Computed values

crystal  space group  theory  average bond length from Ba to its 6 closest atoms [Å]  average bond length from Sr to its 6 closest atoms [Å]
BaS4SrTl4  #10  r²SCAN+rVV10  3.108  3.015